Calculated properties

| compound | symmetry | functional | remark | ΔH_mix relative to Ge6TeSe5 (Cm) and Ge6TeS5 (Cm) [meV atom⁻¹] |
|---|---|---|---|---|
| Ge6S3Se2Te | P1, No. 1 | PBE0 | doubtful: it includes the strain energy of another functional's geometry | 1.297 |